First-principles data

Crystal	System	Method	Remark	Result
hydroxylated monoclinic HfO2(-111), with 2.3 terminal OH, 2.3 bridging OH and 2.3 H2O per nm²	recoil ejection of Hf from the surface, 1.31 nm² slab at 0 K, Hf launched along the outward normal from 2.31 Å below the top atom, 6 bonds to substrate O	r2SCAN molecular dynamics	not checked against measurements; may be off, as the trajectory didn't conserve energy well	kinetic energy left in the outward centre-of-mass motion of HfO(OH)2 once free of the surface, estimated for a recoil of 20.85 eV 0.61 eV
single Co adatom on the Ru(0001) surface alloy with 25 at.% W in the outermost layer	-	transition-state theory on RPBE with r2SCAN+rVV10's prefactor	not checked against measurements; the added element's arrangement is assumed	hop frequency per pathway in the easiest direction at 25 °C 1.6e+08 s⁻¹; hop frequency per pathway in the easiest direction at 100 °C 1.1e+09 s⁻¹; hop frequency per pathway in the easiest direction at 250 °C 1e+10 s⁻¹; hop frequency per pathway in the easiest direction at 400 °C 3.5e+10 s⁻¹